Computed values

[DFT (r2SCAN)] SrLaZnRuO6 (Pc), at 300 K: lattice thermal conductivity = 3.0 W/(m·K), isotopically pure lattice thermal conductivity = 3.0 W/(m·K), lattice thermal conductivity at a grain size of 100 nm = 2.2 W/(m·K), lattice thermal diffusivity = 1.1 mm²/s, ρc_v = 2.73 MJ/(m³ K), heat-capacity-weighted anharmonic linewidth-to-frequency ratio in percent = 3.2